First-principles data

formula & system & method & remark & result \\
\hline
H-covered 3C-SiC(001)-2×1 & band of the bend of SiH bonded to two C and Si (the lower in wavenumber of 2 such; one mode per cell) at the reacting site after the step CH3(g) + H* → CH4(g) (at a surface Si atom), 1.5 nm² per periodic cell & rev-vdW-DF2 & not checked against measurements; the product may have lower forms; less sure, as it couples to atoms that were held & integrated IR absorption intensity per cell, polarised along the surface normal 0.3 km/mol \\
α-Al$_2$O$_3$ & nitrogen-for-oxygen substitution & HSE06 hybrid DFT & not checked against measurements & zero-phonon energy for electron capture at a centre of charge 0 5.18 eV; structural relaxation energy after a defect of charge 0 captures an electron 1.61 eV; mean phonon energy ħω for electron capture at q = 0 82 meV; S (Huang–Rhys, lower bound) for e⁻ capture at q = 0 19.7; configuration-coordinate crossing-point barrier for electron capture by the 0 charge state 1.98 eV; emission peak energy for radiative electron capture in charge state 0 3.57 eV \\
H* on Mo(321) with 7.8 pre-adsorbed H* per nm² & slab cell with a surface area of 1.67 nm² & rev-vdW-DF2 & - & shortest H–Mo bond length between adsorbate and surface 1.88 Å \\
a shorted capacitor of polar (Pca21) Hf0.5Zr0.5O2 (111) between Ru(0001) electrodes & 6 cation planes thick, ordered alloy, hcp Ru strained to fit the film, abrupt single-domain model, polarization counted from cubic fluorite, with La in place of all the outermost cations and 1/2 O removed for each outermost cation at its top interface, polarized away from the top interface & r2SCAN+rVV10 & not checked against measurements & n-type Schottky barrier shift at the top interface with respect to the stoichiometric case 0.63 eV \\
aqueous conversion of [Co(C2H6O7P2)(H2O)4] (octahedral, quartet, ligand bound by 2 phosphoryl O, protonated at alcohol O and phosphoryl O ×2) to [Co(C2H6O7P2)(H2O)3] (octahedral, quartet, ligand bound by 1 alcohol OH and 2 phosphoryl O, protonated at coordinated alcohol O and phosphoryl O ×2) & balanced by liquid water; ligand, in any protonation state: 1-hydroxyethane-1,1-diphosphonate & ωB97M-V/SMD//B3LYP-D4 with no outer waters & not checked against measurements & ΔG°(25 °C) 3.7 kJ/mol \\
isolated P⁰–Pd⁰ atom pair & most stable electronic state found within the spin-unrestricted approach & scalar-relativistic r2SCAN & - & spin-squared expectation value ⟨S²⟩ at 0.6 Å 0.76; spin-squared expectation value ⟨S²⟩ at 0.7 Å 0.76; spin-squared expectation value ⟨S²⟩ at 0.8 Å 0.76; spin-squared expectation value ⟨S²⟩ at 0.9 Å 3.76; spin-squared expectation value ⟨S²⟩ at 1 Å 3.76; spin-squared expectation value ⟨S²⟩ at 1.1 Å 3.76 \\
Pca2_1 HfO$_2$ (001) slab in vacuum (6 cation layers) & polar along c, 2 F⁻_ads (positive face) and 2 F_O (negative face) per 26 Å² surface cell, polarity labels refer to the as-cut slab & r2SCAN on r2SCAN+rVV10 geometries & not checked against measurements; the film left that phase as it relaxed, and what it became depends on the search & excess energy normalised to surface area, averaged over both sides, taking the crystal and free HF and H$_2$O at 0 K as zero -0.225 J m-2; E − E$_{ref}$ (ref.: bulk monoclinic P21/c with isolated HF and H$_2$O at 0 K) 0.2 meV per cation; E$_{vac}$ at the face with positive polarisation charge referenced to E$_{vac}$ at the face with negative polarisation charge 0.00 eV \\
antipolar orthorhombic (Pbca) HfO2 with Al on 12.5% of the cation sites and compensating vacancies on 3.12% of the O sites, with the dopants filling adjacent cation planes in turn, normal to the polar phase's a axis & fully relaxed Hf$_{28}$Al$_4$O$_{62}$ supercell & r2SCAN+rVV10 & - & average volume per cation 32.16 Å3 \\
Co(0001) with a terrace Br density of 4.8 per nm² & etch step *CoBr + *Br → CoBr2(g) (the Co is an adatom, and takes Br from the terrace), 0.84 nm² slab cell & r2SCAN+rVV10 & - & cobalt-bromine distance in the transition-state geometry, for the bond that forms 2.94 Å; r‡(Co-Br), shorter of two cleaved bonds 2.50 Å; Co-Br distance at the transition state, a bond that the reaction breaks, longer of two 2.52 Å; lower bound on the imaginary-mode wavenumber of the transition state 34 1/cm \\
gas-phase dissociative ionization e⁻ + SiMeEt → SiEt + CH3⁺ + 2 e⁻ & - & PBE0-D3(BJ)//ωB97X-D3(BJ) & not checked against measurements & thermochemical onset at 0 K 13.06 eV \\
gaseous Ni(CO)⁺ & doublet, cation of: carbonylnickel & ωB97X-D3(BJ) & - & Hirshfeld charge q(Ni) 0.72 e; sum of Hirshfeld atomic charges over the CO ligand 0.28 e; Hirshfeld spin population on the Ni atom 0.98; Hirshfeld spin density on the CO ligand 0.02 \\
M-phase (P21/c) Hf$_{0.5}$Zr$_{0.5}$O$_2$ (010) film with 6 layers of metal ions and vacuum on both sides & alternating planes of hafnium and zirconium, subjected to a biaxial strain of -3%, pristine surfaces & HSE06 on r2SCAN+rVV10 geometries & not checked against measurements & surface energy per unit area (mean of both faces, relative to the equally strained crystal) 1.32 J m-2; E$_{rel}$ (ref. bulk m-phase, P21/c, at zero strain) 409.2 meV per cation; energy of the bulk counterpart under the same strain above the strain-free bulk P21/c phase 65.7 meV per cation; magnitude of the vacuum potential step across the slab 0.04 eV \\